crystal  space group  case  functional  γ_surf [J/m2]
CdSbAs  I2₁2₁2₁  (110) facet  r2SCAN  0.4
3R-MoTe₂  -  (11-20) facet  r2SCAN+rVV10  0.9
MgBeSe₂  I-42d  (102) facet  r2SCAN+rVV10  0.6
Bi₄(O₂)F₁₀  P-1  (010) facet  r2SCAN+rVV10  0.5